First-principles data

Task: estimate the r²SCAN result for VSbO5 [No. 52].
Answer: shear modulus G 39 GPa and tensile modulus 97 GPa

Task: estimate the r²SCAN result for AgCu4ZnO8(11-1) [No. 8].
Answer: surface energy per unit area 0.8 J m⁻²

Task: estimate the r2SCAN+U result for Li2Ni7O8 [No. 164] (remark: the magnetic order is undecided).
Answer: net spin moment 0.1 μB per atom

Q: What does PBEsol give for La5Si4 [No. 92]?
A: The formation enthalpy is -0.7 eV per atom.